DFT results

CsGa3I8 (C2/m)
functional: r2SCAN+rVV10
Cs 5p PDOS per atom integrated over occupied states: 6.0
VBM-referenced center of mass of the occupied Cs 5p partial DOS: -8.09 eV
Ga 4s PDOS per atom integrated over occupied states: 1.4
VBM-referenced center of mass of the occupied Ga 4s partial DOS: -5.40 eV
Ga 4p PDOS per atom integrated over occupied states: 1.6
I 5p PDOS per atom integrated over occupied states: 5.2

PrIrIn5 (P4/mmm)
functional: r²SCAN
In 5p PDOS per atom integrated over occupied states: 1.9
occupied In 5p band center relative to the Fermi level: -3.31 eV